Task: estimate the DFT (r2SCAN) result for Pt3Fe2Ni (Pmm2) (on the lattice of Mn3Fe2Ni).
Answer: net magnetization 1.10 μ_B/atom

Task: estimate the DFT (r2SCAN) result for the lanthanum nickel vanadium oxide La8Ni2V2O17 (C2).
Answer: net magnetization 0.28 μ_B/atom

Q: What does DFT-LDA give for the manganese boride MnB2 (P6/mmm) (shear strain of +4.5% between the [11-20] and [0001] directions) (remark: not the ground state)?
A: The net magnetization is 0.59 μ_B/atom.
Measurements on unstrained MnB2 (AlB2 type, P6/mmm) find a saturation moment per atom of 0.0633 μB.

Q: What does r2SCAN+rVV10 give for the copper zinc oxide CuZn2O3 (Cm)?
A: The net magnetization is 0.17 μ_B/atom.

Q: What does DFT (r2SCAN) give for a free-standing 2D crystal of H2FeO2 (biaxial in-plane strain ε = +1%)?
A: The net magnetization is 0.80 μ_B/atom.

Q: What does DFT (PBEsol) give for Fe (Fm-3m) (remark: doubtful)?
A: The net magnetization is 0.39 μ_B/atom.
Experimentally, Fe (α, bcc) has a saturation moment per atom of 2.2 μB (low temperature).

Task: estimate the WC result for the tantalum chromium nitride TaCrN2 (Imm2) (at the lattice parameters of TaWN2).
Answer: net magnetization 0.24 μ_B/atom

Task: estimate the DFT (PBEsol) result for D03-ordered AlFe3.
Answer: net magnetization 1.46 μ_B/atom
Experimentally, it has a saturation moment per atom of 1.3 μB.